Task: estimate the TASK result for interstitial H near the interface of SiO2 on Si0.75Ge0.25(001) strained to Si (1.9 Å into the amorphous SiO2 from interface 2, bonded to 1 O at charge +1, bonded to 1 Si at charge -1) (remark: one site in one model; a lower state of another sort isn't counted; its depth differs with its charge; the same calculation in HSE06 missed its lab check).
Answer: energy of the +1/-1 transition level relative to the valence-band edge of Si0.75Ge0.25 0.27 eV

Task: estimate the RPBE result for the 1/2[1 -1 1](3 1 0) APB in RhAl (CsCl structure) (remark: not checked against measurements).
Answer: antiphase domain boundary energy 1.700 J/m²

Task: estimate the PBE0-D3(BJ)//ωB97X-D3(BJ) result for ion-pair production in the gas phase (e + Al(O2CH)3 → Al(O2CH)2⁺ + O2CH⁻ + e) (remark: not checked against measurements).
Answer: 0 K thermochemical threshold energy 8.57 eV

Q: What does ωB97M-V//ωB97X-D3(BJ) give for the gas-phase dissociation Zr(NEtMe)⁻ → Zr + NEtMe⁻ (remark: not checked against measurements; an atom's spin-orbit lowering may be too small)?
A: The reaction energy for dissociation at 0 K is 3.25 eV.